Calculated properties

the 8-cation-layer α-Al2O3(01-12) slab (corundum, R-3c) in vacuum ((a, b, c) = (4.8, 4.8, 13.0) Å for indexing, 2:1 Cl-for-O exchange on both faces, 1 O replaced per face per 24 Å² cell) was studied in r2SCAN on r2SCAN+rVV10 geometries (remark: not checked against measurements), where its surface energy σ (mean of both faces, relative to the crystal and free HCl and H2O at 0 K) equals 1.4 J/m², its energy above bulk α (corundum, R-3c) plus free HCl and H2O at 0 K equals 268.9 meV per cation, its E(products) − E(reactants) per O replaced by 2 Cl when the clean slab reacts with HCl and liberates H2O equals -0.813 eV and its absolute difference in E_vac between the top and bottom surfaces equals 0.01 eV.